crystal  functional  ΔEf [eV per atom]  experiment
chalcopyrite AgInTe2  HSEsol  -0.38  formation enthalpy = -123 kJ/mol, or -0.3187 eV/atom